DFT results

* tetragonal WSi2 (I4/mmm): the RPA on formation and cohesion (on r²SCAN's orbitals) RPA atomization energy per atom 6.07 eV atom⁻¹, ΔEf^RPA -0.288 eV atom⁻¹; vs experiment: formation enthalpy -91.8 kJ/mol
* Ac2 I2 Pb1 (R-3m, no. 166): r²SCAN+rVV10 D_calc 6.84 g/cm3, formation energy with respect to competing phases -18 meV per atom, atomization energy per atom 4.08 eV atom⁻¹